Y4PtAu3 (Pmm2), neutral Pt vacancy, 32-atom cell, from the pure elements by GAM (remark: doubtful: it includes the strain energy of another functional's geometry) -> formation energy 2.6 eV
NbMoO5 (P4/nmm), F dopant on an O site (next to 1 Nb), substituted fraction x = 1/20 by mBEEF -> density of states within about 0.4 eV of the Fermi level 0.359 states/eV per atom
La4SnSbSe2 (P2/m), neutral Sb-on-Se antisite (site 2 of 2), supercell of 32 atoms by PBEsol -> density of states within about 0.4 eV of the Fermi level 0.378 states/eV per atom
Rb2NaMnO4 (0 1 0) surface (P2_1/m), t_film = 14.9 Å by HSE06 -> largest spin moment on one atom 1.638 μB
Ti3AlN2 (P6_3/mmc), neutral N vacancy defect, supercell of 48 atoms by HSE06 -> density of states within about 0.4 eV of the Fermi level 0.348 states/eV per atom
SrAu10Zn2 (P-1), neutral Au interstitial, 26-atom cell by PBEsol -> density of states within about 0.4 eV of the Fermi level 0.283 states/eV per atom
Ga3Al2NP4, (010) film, about 8 Å thick (on the ordered crystal's own axes) by r2SCAN -> theoretical band gap 1.8 eV
Sc4ZrRh5 (P4/mmm), (110) surface, 6.8 Å film by r2SCAN -> surface energy 1.7 J/m2
HfVO4 (P2/c), (010) surface, 5.1 Å film by PBEsol -> work function 5.0 eV
Ag2InGaGeO6 (C2) by revTPSS -> hole mass (harmonic mean over directions) 1.776 m_e
Cs5HBr4 (Fmmm), Se dopant on a Br site (site 2 of 2), substituted fraction x = 1/12 by PBEsol -> largest spin moment on one atom 0.551 μB
LaP2 (Cc) by SevenNet-0+D3(BJ) (machine-learned potential) -> formation energy -1.2 eV/atom
LaFeAl4 (0 0 1) surface (Pmma), t_film = 20.7 Å by HSE06 -> work function 3.1 eV
chalcopyrite AgGaSe2, Ge dopant on a Se site, dopant: Ge, 6.25% by DSH -> theoretical widest gap near the Fermi level 1.128 eV, theoretical gap between filled and empty levels 1.128 eV; vs measured: undoped AgGaSe2 (I-42d): band gap = 1.83 eV
GaBAl6N4As4 (P1) by HSE06 (remark: doubtful: it includes the strain energy of another functional's geometry) -> energy of mixing from GaAl3N2As2 and BAl3N2As2 in the Cm structure -0.492 meV/atom
IrSnSe4 (C2/m), sheet, 4-layer by optB86b-vdW -> density of states within about 0.2 eV of the Fermi level 0.608 states/eV per atom
Ni5AgIn9 (P31m) by PBEsol -> elastic constant C33 208.9 GPa, elastic constant C44 52.77 GPa, Poisson's ratio (Hill average) 0.296
Mg2NiGa8 (P4/mmm), neutral Ga vacancy (site 1 of 3), 33-atom cell by HISS -> density of states within about 0.4 eV of the Fermi level 0.264 states/eV per atom
HfSiO4 (I4_1/amd) by r2SCAN -> lattice constant a 6.582 Å, lattice constant c 5.972 Å; vs measured: a = 6.569, c = 5.967 Å (zircon)
La3RhSe2, (001) film, thickness t ≈ 9 Å (ordered-cell indices) by PBEsol -> work function 2.8 eV
Ru2Si (Pnma), Fe dopant on a Ru site (site 2 of 2), substituted fraction x = 1/16 by PBEsol -> density of states within about 0.4 eV of the Fermi level 0.815 states/eV per atom, spin polarisation near the Fermi level -4.53 %, net spin moment of the cell 1.324 μB, largest spin moment on one atom 1.364 μB
pyrite-type RuO2, Cu dopant on a Ru site, substituted fraction x = 1/8 by SG4 -> substitution energy 1.8 eV
Mg2CdO3 (Cc), neutral H interstitial, 36-atom cell, from the pure elements by MS1 (remark: doubtful: it includes the strain energy of another functional's geometry) -> formation energy 1.2 eV
WOBr2I2 (C2/m), S dopant on a Br site, dopant: S, 10% by rVV10 -> density of states within about 0.4 eV of the Fermi level 0.359 states/eV per atom